Ca2Ga7Pd in P-4m2 was studied in DFT (r2SCAN), where its Pd 4d orbital occupancy per atom equals 9.3, its barycentre of the filled part of the Pd 4d band referenced to the Fermi energy equals -3.22 eV, its Ga 4s orbital occupancy per atom equals 1.1, its barycentre of the filled part of the Ga 4s band referenced to the Fermi energy equals -6.80 eV, its Ga 4p orbital occupancy per atom equals 2.4 and its barycentre of the filled part of the Ga 4p band referenced to the Fermi energy equals -3.42 eV. NpO6Y2 in Immm was studied in r2SCAN+U, where its O 2p orbital occupancy per atom equals 4.7 and its oxygen 2p band centre (filled states only, valence band top at zero) equals -2.59 eV. Sr3AlSbO7 in I4mm was studied in DFT (r2SCAN), where its O 2p orbital occupancy per atom equals 5.2 and its oxygen 2p band centre (filled states only, valence band top at zero) equals -2.83 eV. Within DFT (r2SCAN), Bi6TiV2O16 in C2 is found to have a V 3d orbital occupancy per atom of 3.0, a vanadium 3d band centre (filled states only, valence band top at zero) of -3.46 eV, an O 2p orbital occupancy per atom of 4.9 and an oxygen 2p band centre (filled states only, valence band top at zero) of -2.44 eV. Within r2SCAN+rVV10, K2NpS6Tl3 in C2/m is found to have a Np 5f orbital occupancy per atom of 3.9, a neptunium 5f band centre (filled states only, valence band top at zero) of -0.93 eV, a S 3p orbital occupancy per atom of 4.5 and a sulfur 3p band centre (filled states only, valence band top at zero) of -1.49 eV. Hf5RhSb2 in I4/mcm was studied in DFT (r2SCAN), where its Sb 5p orbital occupancy per atom equals 3.6 and its barycentre of the filled part of the Sb 5p band referenced to the Fermi energy equals -4.02 eV. Within DFT (r2SCAN), B2PrRu2 in Fddd is found to have a Pr 5d orbital occupancy per atom of 1.9, a barycentre of the filled part of the Pr 5d band referenced to the Fermi energy of -2.55 eV, a Ru 4d orbital occupancy per atom of 7.2, a barycentre of the filled part of the Ru 4d band referenced to the Fermi energy of -2.56 eV, a B 2p orbital occupancy per atom of 2.3 and a barycentre of the filled part of the B 2p band referenced to the Fermi energy of -3.14 eV. Al4Cu15Zn in P4/mmm was studied in DFT (r2SCAN), where its Cu 3d orbital occupancy per atom equals 9.8, its barycentre of the filled part of the Cu 3d band referenced to the Fermi energy equals -3.45 eV, its Zn 3d orbital occupancy per atom equals 10, its barycentre of the filled part of the Zn 3d band referenced to the Fermi energy equals -7.69 eV, its Al 3p orbital occupancy per atom equals 2.8 and its barycentre of the filled part of the Al 3p band referenced to the Fermi energy equals -4.12 eV. Al4La3 in Cmcm was studied in DFT (r2SCAN), where its La 5d orbital occupancy per atom equals 2.2, its barycentre of the filled part of the La 5d band referenced to the Fermi energy equals -1.44 eV, its La 4f orbital occupancy per atom equals 0.1, its barycentre of the filled part of the La 4f band referenced to the Fermi energy equals -1.04 eV, its Al 3p orbital occupancy per atom equals 2.2 and its barycentre of the filled part of the Al 3p band referenced to the Fermi energy equals -2.13 eV. K2S4Sn in C2/m was studied in r2SCAN+rVV10, where its K 3p orbital occupancy per atom equals 6.0, its potassium 3p band centre (filled states only, valence band top at zero) equals -13.37 eV, its Sn 5s orbital occupancy per atom equals 1.2, its tin 5s band centre (filled states only, valence band top at zero) equals -8.50 eV, its Sn 5p orbital occupancy per atom equals 2.0 and its S 3p orbital occupancy per atom equals 4.7. Within r2SCAN+U, Ca2V(HPO4)2(PO4)·H2O in C2/c is found to have a V 3d orbital occupancy per atom of 3.1, a vanadium 3d band centre (filled states only, valence band top at zero) of -2.14 eV, a H 1s orbital occupancy per atom of 0.4, a hydrogen 1s band centre (filled states only, valence band top at zero) of -9.19 eV, a P 3p orbital occupancy per atom of 1.1 and a phosphorus 3p band centre (filled states only, valence band top at zero) of -6.55 eV. Within DFT (r2SCAN), O7Rb6Si2 in P21/c is found to have a Rb 4p orbital occupancy per atom of 5.9, a rubidium 4p band centre (filled states only, valence band top at zero) of -9.98 eV, a Si 3p orbital occupancy per atom of 1.0, a silicon 3p band centre (filled states only, valence band top at zero) of -3.41 eV, an O 2p orbital occupancy per atom of 5.3 and an oxygen 2p band centre (filled states only, valence band top at zero) of -1.74 eV. BaH8Mg2Os in P42/mmc was studied in DFT (r2SCAN), where its Ba 5p orbital occupancy per atom equals 6.0, its barium 5p band centre (filled states only, valence band top at zero) equals -12.03 eV, its Os 5d orbital occupancy per atom equals 7.6, its osmium 5d band centre (filled states only, valence band top at zero) equals -1.30 eV, its H 1s orbital occupancy per atom equals 1.4 and its hydrogen 1s band centre (filled states only, valence band top at zero) equals -3.14 eV. InNiPdPt in F-43m was studied in DFT (r2SCAN), where its Ni 3d orbital occupancy per atom equals 8.8, its barycentre of the filled part of the Ni 3d band referenced to the Fermi energy equals -1.39 eV, its Pd 4d orbital occupancy per atom equals 9.4, its barycentre of the filled part of the Pd 4d band referenced to the Fermi energy equals -3.11 eV, its Pt 5d orbital occupancy per atom equals 9.1 and its barycentre of the filled part of the Pt 5d band referenced to the Fermi energy equals -3.37 eV. ordered PdGa0.5Al0.5 in P21 was studied in DFT (r2SCAN), where its Pd 4d orbital occupancy per atom equals 9.3, its barycentre of the filled part of the Pd 4d band referenced to the Fermi energy equals -3.67 eV, its Ga 4s orbital occupancy per atom equals 1.1, its barycentre of the filled part of the Ga 4s band referenced to the Fermi energy equals -6.96 eV, its Ga 4p orbital occupancy per atom equals 2.2 and its barycentre of the filled part of the Ga 4p band referenced to the Fermi energy equals -3.87 eV. Li4O6PbPt in C2 was studied in DFT (r2SCAN), where its O 2p orbital occupancy per atom equals 5.0 and its oxygen 2p band centre (filled states only, valence band top at zero) equals -2.88 eV. Within DFT (r2SCAN), TaRuRhPt in Pmmm is found to have a Pt 5d orbital occupancy per atom of 8.7 and a barycentre of the filled part of the Pt 5d band referenced to the Fermi energy of -4.35 eV. Within r2SCAN+rVV10, CaSe3Sr2 in P-3m1 is found to have a Se 4p orbital occupancy per atom of 5.5 and a selenium 4p band centre (filled states only, valence band top at zero) of -1.31 eV. B4Hf3Nb3Ru10 in Amm2 was studied in DFT (r2SCAN), where its B 2p orbital occupancy per atom equals 2.4 and its barycentre of the filled part of the B 2p band referenced to the Fermi energy equals -4.30 eV. CaGe2Pt2 in P4/nmm was studied in DFT (r2SCAN), where its Pt 5d orbital occupancy per atom equals 9.0, its barycentre of the filled part of the Pt 5d band referenced to the Fermi energy equals -3.96 eV, its Ge 4s orbital occupancy per atom equals 1.5, its barycentre of the filled part of the Ge 4s band referenced to the Fermi energy equals -9.24 eV, its Ge 4p orbital occupancy per atom equals 3.0 and its barycentre of the filled part of the Ge 4p band referenced to the Fermi energy equals -3.94 eV. FeMn2N4Ru in P1 was studied in DFT (r2SCAN), where its N 2p orbital occupancy per atom equals 4.2 and its barycentre of the filled part of the N 2p band referenced to the Fermi energy equals -5.45 eV. Within DFT (r2SCAN), Zn6InGa8 in R-3 is found to have a Zn 3d orbital occupancy per atom of 10, a barycentre of the filled part of the Zn 3d band referenced to the Fermi energy of -7.80 eV, an In 5s orbital occupancy per atom of 1.4, a barycentre of the filled part of the In 5s band referenced to the Fermi energy of -4.18 eV, an In 5p orbital occupancy per atom of 1.6 and a barycentre of the filled part of the In 5p band referenced to the Fermi energy of -4.06 eV. C9H17NO3 in P21 was studied in r2SCAN+rVV10, where its C 2p orbital occupancy per atom equals 2.8, its carbon 2p band centre (filled states only, valence band top at zero) equals -4.04 eV, its H 1s orbital occupancy per atom equals 0.7, its hydrogen 1s band centre (filled states only, valence band top at zero) equals -4.73 eV, its O 2p orbital occupancy per atom equals 4.7 and its oxygen 2p band centre (filled states only, valence band top at zero) equals -3.06 eV. LuCo2CmO6 in Pmc21 was studied in r2SCAN+U, where its number of electrons in occupied 6d states per curium atom equals 1.2, its occupied Cm 6d band center relative to the VBM equals -3.71 eV, its number of electrons in occupied 5f states per curium atom equals 7.1, its occupied Cm 5f band center relative to the VBM equals -0.74 eV, its O 2p orbital occupancy per atom equals 4.9 and its oxygen 2p band centre (filled states only, valence band top at zero) equals -3.26 eV. Y2TiPt3Ge4 in P-4m2 was studied in DFT (r2SCAN), where its Ge 4s orbital occupancy per atom equals 1.4, its barycentre of the filled part of the Ge 4s band referenced to the Fermi energy equals -9.31 eV, its Ge 4p orbital occupancy per atom equals 3.0 and its barycentre of the filled part of the Ge 4p band referenced to the Fermi energy equals -3.80 eV. Within r2SCAN+rVV10, Cl8HfPbTl2 in P2/m is found to have a Tl 6s orbital occupancy per atom of 1.9, a thallium 6s band centre (filled states only, valence band top at zero) of -3.15 eV, a Tl 6p orbital occupancy per atom of 0.7, a Pb 6s orbital occupancy per atom of 2.0, a lead 6s band centre (filled states only, valence band top at zero) of -6.46 eV and a Pb 6p orbital occupancy per atom of 1.2. C10H7N5O2 in Cc was studied in r2SCAN+rVV10, where its C 2p orbital occupancy per atom equals 2.6, its carbon 2p band centre (filled states only, valence band top at zero) equals -5.40 eV, its H 1s orbital occupancy per atom equals 0.6, its hydrogen 1s band centre (filled states only, valence band top at zero) equals -6.89 eV, its O 2p orbital occupancy per atom equals 4.4 and its oxygen 2p band centre (filled states only, valence band top at zero) equals -4.22 eV. Mg3Pd2Zn9 in Immm was studied in DFT (r2SCAN), where its Pd 4d orbital occupancy per atom equals 9.6, its barycentre of the filled part of the Pd 4d band referenced to the Fermi energy equals -3.44 eV, its Zn 3d orbital occupancy per atom equals 10 and its barycentre of the filled part of the Zn 3d band referenced to the Fermi energy equals -7.73 eV. Within r2SCAN+rVV10, C14H12Br2N8O4Pd in P-1 is found to have a Pd 4d orbital occupancy per atom of 8.7, a palladium 4d band centre (filled states only, valence band top at zero) of -1.78 eV, a C 2p orbital occupancy per atom of 2.3, a carbon 2p band centre (filled states only, valence band top at zero) of -6.48 eV, an O 2p orbital occupancy per atom of 4.6 and an oxygen 2p band centre (filled states only, valence band top at zero) of -4.07 eV. Within DFT (r2SCAN), Na2Ni2S4Zr in P-1 is found to have a Ni 3d orbital occupancy per atom of 8.7, a nickel 3d band centre (filled states only, valence band top at zero) of -2.14 eV, a Zr 4d orbital occupancy per atom of 2.8, a S 3p orbital occupancy per atom of 4.9 and a sulfur 3p band centre (filled states only, valence band top at zero) of -4.10 eV. Within DFT (r2SCAN), Pb8Te in I4/mmm is found to have a Pb 6s orbital occupancy per atom of 1.8, a barycentre of the filled part of the Pb 6s band referenced to the Fermi energy of -8.25 eV, a Pb 6p orbital occupancy per atom of 2.1, a Te 5s orbital occupancy per atom of 1.9, a barycentre of the filled part of the Te 5s band referenced to the Fermi energy of -11.13 eV and a Te 5p orbital occupancy per atom of 4.2. Within r2SCAN+rVV10, CH5NTeZn in Pbca is found to have a N 2p orbital occupancy per atom of 3.9, a nitrogen 2p band centre (filled states only, valence band top at zero) of -6.29 eV, a H 1s orbital occupancy per atom of 0.5, a hydrogen 1s band centre (filled states only, valence band top at zero) of -6.26 eV, a Zn 3d orbital occupancy per atom of 10 and a zinc 3d band centre (filled states only, valence band top at zero) of -6.03 eV.